Simulation summary

monoclinic zirconium(IV) oxide, Ga_Zr defect, charge -1, no free-carrier scattering, 1e20 defects/cm³, 300 K, relaxation-time approximation; PBEsol (partly with r2SCAN force constants) + T-matrix and Boltzmann transport (remark: the same calculation in r2SCAN missed its lab check on dopants that give free carriers; the defect's scattering is probably a little low; the host's anharmonic force constants fit less well than usual); frequency below which phonons carry 50% of the heat 2.7 THz; phonon mean free path (MFP) at which cumulative κ reaches 50% of the total 23 nm
sinoite (disilicon dinitride oxide), Co_Si defect, in the growth that favours it most, with chemical potentials relative to the elements of 0 eV for Co and -1.69 eV for Si; r2SCAN with HSE06 band edges (remark: not checked against measurements); E_f(q = +1, E_F = E_VBM) 3.88 eV; E_f(q = 0, E_F = E_VBM) 4.60 eV; E_f(q = -1, E_F = E_VBM) 6.57 eV; E_f(q = -2, E_F = E_VBM) 10.48 eV; defect formation energy at mid-gap 3.26 eV
gaseous PH(NH2), name: amidohydridophosphorus; ωB97M-V//ωB97X-D3(BJ) (remark: a structure keeps a stray imaginary mode); P 3p contribution to the orbital from which the electron is removed in vertical ionisation 76 %; N 2p contribution to the orbital from which the electron is removed in vertical ionisation 22 %; RMS radius of the orbital vacated by vertical ionization 1.6 Å
Al(CH3)F2* → AlF2* + CH3* on Mo(321); RPBE//rev-vdW-DF2; reaction barrier measured from the adsorbed reactant 0.12 eV; apparent activation barrier, referenced to the gas-phase reactant -1.45 eV
SiOCH model surface of methylated a-SiO2 (2.8 Si-CH3/nm², 1.4 OH/nm²), tricarbonyl(trimethylenemethane)ruthenium adsorbed on a full inhibitor layer of acetic acid (bound by AcOH + OH* → C2H3O2* + H2O; 0.7 per nm²), 1.45 nm² cell; optB88-vdW//r2SCAN+rVV10 (remark: not checked against measurements; one patch of a glass that a learned potential made; the slab may have a lower form); molecular ΔE_ads (negative for binding) -0.68 eV
aqueous [Ce(C2O4)(OH)(H2O)4], distorted capped trigonal prismatic, doublet, ligand bound by 2 carboxyl O; ligand, in any protonation state: oxalate; B3LYP-D4/C-PCM with no outer waters (remark: a structure keeps a stray imaginary mode); d_min(Ce–O_carboxyl) 2.454 Å; maximum bond length d(Ce–O) to the ligand's carboxyl oxygen 2.466 Å; Ce–O(hydroxide) bond distance 2.229 Å; shortest Ce–OH2 bond length 2.612 Å; longest Ce–water bond distance 2.660 Å
α-trisilicon tetranitride, Ti_i defect, with the pure elements as reservoirs; rev-vdW-DF2 with HSE06 band edges (remark: a lower state may be missing; not checked against measurements); defect formation energy at mid-gap 2.50 eV; most stable charge state with the Fermi level at midgap 2 e
ferroelectric LiTaO3 (R3c), Ti on Li's site; HSE06 hybrid DFT; r_min(Ti–O), charge state q = 0 2.10 Å; distance of the Ti atom from the lattice site, charge 0 0.37 Å; r_min(Ti–O), charge state q = -1 2.07 Å; distance of the Ti atom from the lattice site, charge -1 0.38 Å
a single Co adatom on Ru(0001) with Si in a quarter of its top layer; GGA-PBEsol (remark: the added element's arrangement is assumed); energy change when the adatom swaps with a surface atom -0.622 eV
2H-tungsten(IV) sulfide, Zr_W defect; DD-RSH-CAM; r_min(Zr–S), charge state q = 0 2.48 Å; distance of the Zr atom from the lattice site, charge 0 0.01 Å; r_min(Zr–S), charge state q = -2 2.49 Å; distance of the Zr atom from the lattice site, charge -2 0.00 Å
amorphous In-Ga-Zn oxide (In:Ga:Zn = 1:1:2), Zn atom (with a share of the trapped electrons; neighbours O at 1.95, 2.05 and 2.16 Å; nearest metal Ga at 2.39 Å; 3.61 Å from the defect) at an O vacancy holding one H (charge -1; as H on metal; the missing O was bonded to 1 Ga and 2 Zn; nearest metals Zn at 1.6 Å, Zn at 1.9 Å, Ga at 2.0 Å, Zn at 2.9 Å and Ga at 3.3 Å); LAK on r2SCAN geometries (remark: such values missed their lab check; a learned potential made the glass; it may ionize in a larger cell; metals trap two of the electrons, and in HSE06 such forms are almost never as stable as charge +1); C_Q(⁶⁷Zn) 25.4 MHz; asymmetry parameter of the nuclear quadrupole interaction 0.82
rutile TiO2 (P42/mnm), Cr on Ti's site; DD-RSH-CAM (remark: less sure for a partly filled d or f shell; a charge may not be stable; this method missed its lab check); (2+/+) charge transition level above the VBM 0.04 eV; (2+/+) charge transition level below the CBM 4.04 eV
non-crystalline InGaZnO4, Ga atom (bonded to 4 O; to 5 O without the defect; 2.28 Å from the defect) at an O vacancy (charge +2; the missing O was bonded to 2 Ga and 1 Zn; nearest metals Zn at 1.8 Å, Ga at 2.2 Å, Ga at 2.3 Å, Zn at 2.9 Å and Zn at 3.4 Å); r2SCAN meta-GGA (remark: such values missed their lab check; a learned potential made the glass); NQCC C_Q for Ga-71 -12.3 MHz; asymmetry parameter of the nuclear quadrupole interaction 0.71
pristine Cu(111), C atom (in CH3S; bonded to 3 H and S; one of 2 alike) of reacted Me2S2 (split into 2 × CH3S (on Cu)), coverage 1.14 per nm²; r2SCAN ΔSCF on r2SCAN+rVV10 geometries (remark: not checked against measurements; other products may be lower); core-level C 1s binding-energy shift (relative to C bonded to 3 H and S in gaseous Me2S2, after adding the adsorbate-free surface's work function) -1.71 eV; initial-state part of the C 1s shift (relative to C bonded to 3 H and S in gaseous Me2S2, after adding the adsorbate-free surface's work function) 0.71 eV; final-state (screening) part of the C 1s shift (relative to C bonded to 3 H and S in gaseous Me2S2, after adding the adsorbate-free surface's work function) -2.42 eV
polar o-phase (Pca21) Hf0.5Zr0.5O2 (010) film with 6 layers of metal ions and vacuum on both sides, polar axis c, Hf and Zr in alternate planes, at -3% biaxial strain, bare; r2SCAN+rVV10 (remark: not checked against measurements); projection of the mid-slab polar displacement onto its bulk direction, normalized by the bulk magnitude 90 %; magnitude of the in-plane cation–anion polar displacement at the film center 0.305 Å; magnitude of the relative cation–anion displacement along the surface normal in the middle of the slab 0.000 Å
gaseous Al(OAc), name: (acetato)aluminium; r2SCAN-D4//ωB97X-D3(BJ) (remark: not checked against measurements); IP_vert 7.97 eV; IE_ad 7.63 eV
PdSi (Pnma), Pd-Si divacancy; PBEsol + transition-state theory with r2SCAN vibrations (remark: the same calculation in r2SCAN missed its lab check on diffusion in compounds; a lower path may exist); log10(D_defect,a / cm² s⁻¹) at 300 °C -9.3
AlH(acac)* decomposition to AlH* and acac* over Al/Ir-terminated IrAl(110), acac: acetylacetonate; harmonic transition-state theory on rev-vdW-DF2 (remark: this method missed its lab check on barriers; the saddle has no imaginary mode on a rigid slab; the surface itself rearranges; the barrier may be far too high, as the path may not begin at the reactant's lowest pose); log₁₀(k_−1/s⁻¹), reverse step, per site with θ = 1 for each reacting adsorbate, T = 300 °C 7.7
glassy Ta2O5, one N2 molecule, at one cell's lowest site, centred 2.29 Å from the nearest atom of the undisturbed glass, closest contact N to O 2.47 Å; PBE0-D3(BJ) on r2SCAN+rVV10 geometries (remark: not checked against measurements; a learned potential made the glass); solution energy (relative to the free gas, negative if bound) 0.68 eV
aqueous-phase Ge–H bond breaking induced by HF2⁻ in the Ge(SiH3)2F–H cluster representing SiGe, 3 further explicit waters, etchant at 1 mol/L, direct path with no adduct; PBE0-D3(BJ)/SMD//B3LYP-D4 (remark: this method missed its lab check; ωB97M-V's barriers for Ge and SiGe are far above those from measured etch rates); Gibbs free energy barrier at 25 °C (largest rise from the reactants or any preceding minimum) 120.7 kJ mol⁻¹; log10 of the pseudo-first-order Eyring rate constant per bond in s⁻¹ at 25 °C and 1 mol/L etchant -8.4
gas-phase reaction MoF6 + Si(NH2)(OSiH3)3 → Mo(NH2)F5 + SiF(OSiH3)3, second reactant: a molecular model of an amino group on oxide; surface modeled: silicon oxynitride; transition-state theory with Eckart tunneling on ωB97M-V//ωB97X-D3(BJ) (remark: not checked against measurements); log10 of the reaction efficiency k/k_coll at 100 °C in the high-pressure limit -9.9; log10 of the reaction efficiency k/k_coll at 200 °C in the high-pressure limit -9.4; log10 of the reaction efficiency k/k_coll at 300 °C in the high-pressure limit -9.2; log10 of the reaction efficiency k/k_coll at 400 °C in the high-pressure limit -8.9
3C-carborundum (F-43m), vacancy-mediated N diffusion on the C sublattice, path: the lowest for long-range travel, charge +2; HSE06 hybrid DFT (remark: a rival form or path lies close; the pair may not be bound; not checked against measurements); activation volume for migration (positive when the barrier increases with pressure) 1.9 Å³; lowest slope of migration energy vs. tensile biaxial strain in the (001) plane among hop orientations -225 meV/%; highest slope of migration energy vs. tensile biaxial strain in the (001) plane among hop orientations 317 meV/%; lowest (signed) strain coefficient of the migration energy among orientations, under uniaxial tension along [110] -173 meV/%; maximum strain derivative of the migration barrier over orientations, uniaxial stress along [110] (tensile strain positive) 192 meV/%
AlN (P63mc), ordered alloy with Sc on 1 of 4 Al sites, wurtzite structure, neutral Al3ScN4 cell of symmetry P3m1, Sc fills whole (0001) planes, in shear on (10-10) along [-12-10], other stresses relaxed; r2SCAN meta-GGA; change in volume when sheared to 21% strain -2.1 %; change in volume when sheared to 22.8% strain -2.6 %; change in volume when sheared to 24.5% strain -3.2 %
CH3C(CH2)NH2 adsorbate on Rh(111); r2SCAN+rVV10//rev-vdW-DF2 (remark: the same calculation in rev-vdW-DF2 missed its lab check; the slab's lower magnetic state isn't used); surface binding energy of the adsorbate, E_b (negative if bound) -2.20 eV; energy of formation from CH4(g), NH3(g) and H2(g) 1.44 eV
gallium mononitride, Ga_i defect, net spin 1 μB at charge +2 and 0 μB at charge +1; HISS (remark: one vibration describes it poorly; such barriers missed their lab check, and real ones can be far lower); classical thermal barrier for electron capture from the 1D configuration-coordinate model, starting charge state +2 0.29 eV; Marcus barrier for electron capture in charge state +2 0.07 eV; classical barrier for hole capture at charge state +1 (configuration-coordinate diagram) 0.85 eV; nonradiative hole capture barrier in the Marcus approximation, charge state +1 before capture 0.36 eV
TiSi2 (Fddd), antisite disorder, long-range order parameter 0.89, where 1 is ordered and 0 random; GGA-PBEsol; shortest Ti–Ti distance 2.56 Å; minimum Ti–Si nearest-neighbor distance 2.42 Å; shortest Si–Si distance 2.29 Å
interstitial H in amorphous In-Zn oxide (In:Zn = 1:1), 162-atom sample no. 3, Fermi level at the conduction band minimum, against ½H2; HSE06 hybrid DFT (remark: a learned potential made the glass; not checked against measurements); formation energy at the most stable site in charge state +1 -1.35 eV; formation energy at the most stable site in charge state -1 (hydride only at charge -1) 1.25 eV
HCN adsorbed on the Co/Si-terminated CoSi2(110) surface; RPBE//rev-vdW-DF2 (remark: the same calculation in rev-vdW-DF2 missed its lab check on binding energies); ΔG_ads (harmonic approximation, 200 °C, 10 Pa) 0.49 eV; ΔG_ads (harmonic approximation, 300 °C, 10 Pa) 0.75 eV; ΔG_ads (harmonic approximation, 400 °C, 10 Pa) 1.01 eV
the reaction MoO(OH)Cl2* → MoO2Cl2* + H* on Si-terminated Mo3Si(110); optB88-vdW//rev-vdW-DF2 (remark: the same calculation in rev-vdW-DF2 missed its lab check); reaction barrier measured from the adsorbed reactant 1.08 eV
the reaction chain-C6* → 2 CCC* on Al/Ni-terminated NiAl(110), chain-C6: a chain of bare carbon atoms; rev-vdW-DF2 (remark: not checked against measurements); reaction energy E_rxn, non-interacting separate adsorbates 0.64 eV
ZrO2:La (Pca2₁, 6.25% cation-site substitution, 1.56% of O sites vacant for charge balance), stress-free, one quasi-random Zr30La2O63 cell; r2SCAN meta-GGA (remark: not checked against measurements); ⟨ε_∞⟩ 4.98
vapor-phase reaction of Ir(acac)(CO) with SiH2Cl2 to form the oxidative-addition product IrH(SiHCl2)(acac)(CO), acac: acetylacetonate; PW6B95-D3(BJ)//ωB97X-D3(BJ) (remark: the same calculation in ωB97M-V missed its lab check on transition metals' reaction enthalpies); ΔH_rxn at 298 K -261.1 kJ mol⁻¹